MeSH adsorbed on amorphous Si2N2O with 1.7 NH2, 3.4 OH and 3.4 NH per nm², coverage 0.85 per nm², intact / RPBE-D3//r2SCAN+rVV10 (remark: not checked against measurements; one small patch, and a learned potential made the glass; the surface is metastable, as it has a lower form) / ΔE_ads (negative means binding) -0.55 eV
β-Si3N4(0001) with 6.0 NH2 and 6.0 NH per nm², W atom (in F5H5HfN3W; bonded to N and 5 F) of the adsorbed product of the step Hf-N-H* + WF6 → Hf-N-WF5* + HF (earlier: HfCl4 binds at N-H and loses Cl as HCl, then NH3 replaces the grafted group's Cl with NH2, releasing HCl (three times)), coverage 0.67 per nm² / r2SCAN ΔSCF on r2SCAN+rVV10 geometries (remark: its lab check passed, but had no case like this; its calibration, in a metal, may not carry over; the product may have lower forms; less sure, as electrons probably drifted into a level that the hole pulls down; functionals disagree widely; less sure for a transition metal in a compound) / W 4f7/2 core-level binding energy (CLBE, from the surface's pre-adsorption vacuum level, aligned to one measured peak) 39.40 eV
m-HfO2, Re_Hf defect, net spin 1 μB at charge -2 and 0 μB at charge -3, in a metastable form at charge -2 / HISS (remark: one charge is never the lowest (negative U)) / ΔQ (-2/-3) 2.69 amu^½ Å / peak atomic displacement for the -2/-3 charge-state pair 0.17 Å
silicon impurity at the CSL Σ3 (111)[1-10] symmetric tilt boundary in face-centred cubic iridium, one solute atom per 0.77 nm² / r2SCAN meta-GGA (remark: this method missed its lab check) / ΔE_seg for the most stable segregation site, bulk Ir substitutional reference (negative = attractive) -0.13 eV
Pt(111) (clean surface), butylphosphonic acid adsorbed, 1.07 nm² cell, gas at 10 Pa / transition-state theory on rev-vdW-DF2//r2SCAN+rVV10 (remark: this method missed its lab check on desorption; its electronic state is in doubt) / log10 of the equilibrium site occupancy (fraction of sites) by the intact molecule at 250 °C, neglecting reactions -2.8
monoclinic ZrO2 (P21/c), Be_Zr defect, charge -2 / r2SCAN meta-GGA (remark: such values missed their lab check, which had only other elements) / initial-state Zr 3d core-level shift ΔE_B with respect to the perfect crystal for the atom at 3.0 Å from the defect centre -0.31 eV / initial-state Zr 3d core-level shift ΔE_B with respect to the perfect crystal for the atom at 3.3 Å from the defect centre -0.32 eV / initial-state Zr 3d core-level shift ΔE_B with respect to the perfect crystal for the atom at 3.4 Å from the defect centre -0.38 eV / initial-state Zr 3d core-level shift ΔE_B with respect to the perfect crystal for the atom at 3.5 Å from the defect centre -0.30 eV / initial-state Zr 3d core-level shift ΔE_B with respect to the perfect crystal for the atom at 3.6 Å from the defect centre -0.47 eV / initial-state Zr 3d core-level shift ΔE_B with respect to the perfect crystal for the atom at 3.8 Å from the defect centre -0.47 eV
Ti3AlC(001)/monoclinic HfO2(001)/Ti3AlC(001), Al atom (bonded to 1 O at 1.83 Å and 8 Ti at 2.67 to 3.16 Å; bonded to the added O; 4.1 Å into the electrode from the electrode's outer plane) at interstitial O (4.1 Å into the electrode from the electrode's outer plane) in a stack / PBEsol ΔSCF on r2SCAN geometries (remark: atoms' shifts narrowly missed their lab check; one small model of the interface; the stack's own moments are left out; the frozen core made Al's shifts 12% off in test molecules) / Al 2p chemical shift relative to the same atom in the absence of the defect 0.51 eV / initial-state contribution to the Al 2p core-level shift relative to the same atom without the defect 0.41 eV / ΔE_B^final(Al 2p), screening term only, vs. the same atom without the defect 0.10 eV
Si–N bond cleavage by HF together with H3O⁺ in the silicon nitride cluster model Si(NH2)3-NHSiH3 in aqueous solution, 3 further explicit waters, etchant at 1 mol/L, its parts already together, associative path / DLPNO-CCSD(T)/CBS//B3LYP-D4 plus ωB97M-V/SMD solvation (remark: this method missed its lab check) / G_rel of the 3rd intermediate (adduct, T = 25 °C, zero at isolated reactants) -165.6 kJ/mol / Gibbs free energy change from the separated reactants to the fourth intermediate (an adduct) at 25 °C -111.0 kJ/mol / Gibbs energy of the hydrogen-transfer transition state TS5 referenced to infinitely separated reactants at 25 °C -106.8 kJ/mol / relative Gibbs energy of intermediate 5 (adduct, 25 °C, separated reactants = 0) -124.2 kJ/mol / G(TS6, Si-N breaking) − G(separated reactants) at 25 °C -106.5 kJ/mol / Gibbs free energy of the product complex relative to the separated reactants at 25 °C -201.3 kJ/mol
unsupported ultrathin film of rutile-phase SnO2 (P42/mnm) consisting of 4 cation planes parallel to (110), at +2% biaxial strain, bare / r2SCAN+rVV10 (remark: not checked against measurements; the k-mesh can miss a band edge) / ionisation energy I (mean of top and bottom faces) 7.74 eV / electron affinity referenced to the mean vacuum level of the two surfaces 6.54 eV / computed band gap E_g (counting any surface states) 1.20 eV
HfZrO4 (P21), interstitial N, an ordered alloy, with the pure elements as reservoirs / HSE06 hybrid DFT (remark: a lower state may be missing; not checked against measurements) / formation energy ΔE_f with the Fermi level at the center of the bandgap 4.69 eV / favored charge state for the Fermi level at the gap center 0.00 e / E_f(q = +3, E_F = E_VBM) -0.67 eV / E_f(q = +1, E_F = E_VBM) 2.44 eV / E_f(q = 0, E_F = E_VBM) 4.69 eV / E_f(q = -1, E_F = E_VBM) 7.58 eV
cyclo[C(CHC)CHCHCHCH] adsorbed on Ru(0001) precovered with 2.0 CN per nm², 1.02 nm² cell / r2SCAN+rVV10//rev-vdW-DF2 (remark: the same calculation in rev-vdW-DF2 missed its lab check on clean surfaces) / E_form using CH4 gas and H2 gas as references 6.28 eV / adsorption energy relative to that on the clean surface (positive = destabilized) -0.01 eV
interstitial H in a non-crystalline In-Ga-Zn mixed oxide (In:Ga:Zn = 3:1:2 by moles of metal), 168-atom sample no. 1 / HSE06 + transition-state theory with r2SCAN prefactors (remark: a learned potential made the glass; the activation energy is too high, to judge by measurements) / activation energy of the defect diffusion coefficient, charge +1, 100–400 °C 0.91 eV / log10 of the diffusion pre-exponential factor D_0 in cm²/s, charge state +1, 100 to 400 °C -2.6
AlAs (aluminum arsenide), Ni_i defect, neutral, 1e20 defects/cm³ / HSE06 (partly with r2SCAN force constants) + T-matrix and Boltzmann transport (remark: the same calculation in r2SCAN missed its lab check; rough, as an atom is too loosely held to be harmonic) / mode-averaged phonon-defect scattering rate at 0.5 THz with only the interatomic force constants (IFCs) perturbed 0.0055 ns⁻¹ / mode-averaged phonon-defect scattering rate at 1 THz with only the interatomic force constants (IFCs) perturbed 0.11 ns⁻¹ / mode-averaged phonon-defect scattering rate at 1.5 THz with only the interatomic force constants (IFCs) perturbed 0.90 ns⁻¹ / mode-averaged phonon-defect scattering rate at 2 THz with only the interatomic force constants (IFCs) perturbed 7.5 ns⁻¹ / mode-averaged phonon-defect scattering rate at 3 THz with only the interatomic force constants (IFCs) perturbed 52 ns⁻¹ / mode-averaged phonon-defect scattering rate at 4 THz with only the interatomic force constants (IFCs) perturbed 39 ns⁻¹
delta-Ni2Al3 (P-3m1), (10-10) top surface, current along [-12-10], single crystal with fully diffuse surfaces / r2SCAN + a Boltzmann size-effect model (remark: not checked against measurements; its bulk resistivity comes from a calculation that missed its lab check) / square-wire resistivity at 295 K and 5 nm linewidth 26.2 μΩ cm / square-wire resistivity at 295 K and 10 nm linewidth 15.5 μΩ cm / square-wire resistivity at 295 K and 20 nm linewidth 9.95 μΩ cm
gas-phase DEA reaction GeOCl2 + e⁻ → GeOCl + Cl⁻ / PBE0-D3(BJ)//ωB97X-D3(BJ) (remark: not checked against measurements) / thermochemical threshold at 0 K -0.25 eV
manganese–indium neutral-atom pair in isolation, lowest electronic state found, relative to the separate atoms / scalar-relativistic r2SCAN (remark: not checked against measurements) / interaction energy at a separation of 2.2 Å 0.146 eV / interaction energy at a separation of 2.4 Å -0.616 eV / interaction energy at a separation of 2.6 Å -0.956 eV